Calculated properties

CH2C(C)CH2(ads) → CH2CC(ads) + CH2(ads) on ε-TaN(10-11) (N termination); optB88-vdW//rev-vdW-DF2 (remark: the same calculation in rev-vdW-DF2 missed its lab check); reaction barrier measured from the adsorbed reactant 1.41 eV
amorphous La2O3 on amorphous SiO2, O atom (bonded to 2 Si at 1.59 to 1.60 Å with an angle of 147°; 6.4 Å into the amorphous SiO2 from the interface) in a stack; HSE06 (remark: one small model of the interface); q_IAO(O) in the ground state -0.94 e
O vacancy near the interface of amorphous HfO2 on one-layer WS2, 5.2 Å into the amorphous HfO2 from interface 1, at a site bonded to 4 Hf, Fermi level at the VBM of monolayer WS2, against O2 molecules; HSE06+D3(BJ) (remark: one site in one model; not checked against measurements); E_form(q = +1) 4.05 eV; E_form(q = 0) 6.20 eV
amorphous In-Ga-Zn oxide (In:Ga:Zn = 1:3:6), In atom (with a share of the trapped electrons; neighbours O at 2.05, 2.15, 2.21 and 2.24 Å; nearest metal Ga at 2.60 Å; 4.67 Å from the defect) at an O vacancy holding one H (charge -1; as H on metal; the missing O was bonded to 2 In, 1 Ga and 1 Zn; nearest metals In at 2.0 Å, Zn at 2.0 Å, Ga at 2.5 Å, In at 2.6 Å and Zn at 3.1 Å); HSE06 on r²SCAN geometries (remark: such values missed their lab check, which had only other elements; a learned potential made the glass; the structure isn't a minimum in HSE06; metals trap two of the electrons, and in HSE06 such forms are almost never as stable as charge +1; includes a lasting rearrangement of the glass; the sign means little, as η is near 1); ¹¹⁵In quadrupolar coupling constant C_Q -166 MHz; electric field gradient asymmetry parameter 0.97
amorphous SiO2 with 4.1 OH/nm², trichloro(cyclopentadienyl)hafnium adsorbed, 1.45 nm² cell; transition-state theory on HSE06-D3(BJ)//r²SCAN+rVV10 (remark: not checked against measurements; one patch of a glass that a learned potential made; the slab has a lower form); Arrhenius E_des for intact molecular desorption at 250 °C 1.06 eV; log10[k_des,mol (s⁻¹)] at 150 °C 6.4; log10[k_des,mol (s⁻¹)] at 250 °C 8.8; log10[k_des,mol (s⁻¹)] at 350 °C 10.5; log10[k_des,mol (s⁻¹)] at 450 °C 11.6
clean Cu(111) surface, Si atom (bonded to H and 3 N) of intact adsorbed SiH(NMe2)3, coverage 1.14 per nm²; PBEsol ΔSCF on r²SCAN+rVV10 geometries (remark: not checked against measurements); core-level Si 2p3/2 binding-energy shift (relative to Si bonded to H and 3 N in gaseous SiH(NMe2)3, after adding the adsorbate-free surface's work function) -0.13 eV
the gas-phase reaction Hhfac → hfac + H, Hhfac: hexafluoroacetylacetone (enol), hfac: hexafluoroacetylacetonate; optB88-vdW//PBE0-D3(BJ) (remark: not checked against measurements); ΔH_298K of reaction 414.2 kJ mol⁻¹
amorphous InGaZnO4 (cooled at 3 K/ps), O atom (bonded to 1 In and 3 Zn; 3.79 Å from the defect) at an O vacancy (charge +2; the missing O was bonded to 1 In, 1 Ga and 2 Zn; nearest metals Zn at 2.1 Å, Zn at 2.2 Å, Ga at 2.2 Å, In at 2.3 Å and Ga at 2.9 Å); HSE06 on r²SCAN geometries (remark: such values missed their lab check; a learned potential made the glass; the sign means little, as η is near 1); ¹⁷O NMR quadrupolar coupling parameter C_Q 1.09 MHz
YAG (Y3Al5O12) [Ia-3d], interstitial Cl, with the pure elements as reservoirs; HSE06 (remark: a lower state may be missing; the guest may have taken a host atom's site; not checked against measurements); E_form (E_F at midgap) 5.44 eV; preferred defect charge q with the electron chemical potential at mid-gap -1 e; formation energy at the VBM for charge state +2 1.36 eV; formation energy at the VBM for charge state -1 8.59 eV
dimerized Si0.5Ge0.5(100) (2×1) precovered with one H per dimer atom and loaded with an additional 0.8 HF per nm², recoil ejection of SiHF from the surface, kick along the outward normal to the group SiHF as a whole, which has 2 Si-Si bonds to the surface and whose Si lies 1.47 Å below the highest atom, 1.22 nm² cell at 0 K; r2SCAN; mean length of its Si-Si bonds to the surface (before the kick) 2.34 Å; Si-H bond length within the group (before the kick) 1.48 Å; Si-F bond length within the group (before the kick) 1.63 Å; total Bader charge of the group before recoil -0.03 e
RhH(PF3)4 adsorbed on Al/Rh-terminated RhAl(110); r²SCAN+rVV10//rev-vdW-DF2 (remark: the same calculation in rev-vdW-DF2 missed its lab check on binding energies); Gibbs adsorption energy within the harmonic approximation at 200 °C and 10 Pa 0.66 eV; Gibbs adsorption energy within the harmonic approximation at 300 °C and 10 Pa 0.93 eV; Gibbs adsorption energy within the harmonic approximation at 400 °C and 10 Pa 1.21 eV
amorphous indium gallium oxide with an atomic In:Ga ratio of 3:1, Ga atom (bonded to 4 O at 1.83 to 1.91 Å), defect-free, quenched sample 1; HSE06 on r²SCAN geometries (remark: such values missed their lab check; a learned potential made the glass); gallium-71 quadrupolar coupling C_Q 14.1 MHz
O interstitial in an amorphous In-Zn mixed oxide (In:Zn = 5:1 by moles of metal), charge 0, as a peroxide ion, with O bonded to In at 2.19 Å, In at 2.20 Å, In at 2.64 Å, and O bonded to In at 2.13 Å, In at 2.29 Å; r2SCAN (remark: a learned potential made the glass); oxygen–oxygen bond length 1.469 Å; highest defect-mode frequency in the harmonic, fixed-host approximation 877 cm⁻¹; mean Bader charge on those oxygen atoms -0.70 e
Al-terminated L12 Al3Sc(100) with a flat, clean surface, primitive surface cell; PBEsol + Boltzmann transport (remark: the same calculation in r2SCAN missed its lab check on pure metals); surface diffuseness 1 − p (0 = fully specular) 0.014; surface-scattering contribution to the resistivity–thickness product per surface, thick-film limit 0.37 μΩ cm nm; complement of the specularity parameter, 1 - p, before structural relaxation (0 for specular scattering) 0.022; (ρ − ρ_bulk)·d per surface of a thick film in the fully diffuse limit 26.62 μΩ cm nm
polar orthorhombic (Pca21) ZrO2 with Al on 6.25% of the cation sites and compensating vacancies on 1.56% of the O sites, (001) film at -2% biaxial strain, one quasi-random Zr30Al2O63 cell; r²SCAN+rVV10; Al effective coordination number 5.2; average bond length of Al 1.905 Å; Zr effective coordination number 6.6; average bond length of Zr 2.127 Å; O effective coordination number 3.3; average bond length of O 2.109 Å
SiClI3(ads) on Si-terminated WSi2(112), tetragonal phase; rev-vdW-DF2 (remark: this method missed its lab check on binding energies; an adsorbate has partly split); Gibbs adsorption energy within the harmonic approximation at 200 °C and 10 Pa 0.09 eV; Gibbs adsorption energy within the harmonic approximation at 300 °C and 10 Pa 0.35 eV; Gibbs adsorption energy within the harmonic approximation at 400 °C and 10 Pa 0.60 eV